Calculated properties

BeSeO4 in P3121 / r2SCAN / ε_elec from r2SCAN 2.86
MgMoO4 in F-43m / r2SCAN / ε_elec from r2SCAN 2.04